Simulation summary

| crystal | space group | system | method | result |
|---|---|---|---|---|
| orthorhombic MgSiAs<sub>2</sub>O<sub>8</sub> | Amm2 | neutral interstitial H atom, 24-atom host supercell | r2SCAN+D3(BJ) | net spin magnetisation per cell 1 Bohr magnetons; maximum site-projected spin moment 0.225 Bohr magnetons |
| W4S5Te3 | P3m1 | - | rev-vdW-DF2 | a-axis lattice constant 3.297 Å; c-axis length 26.13 Å |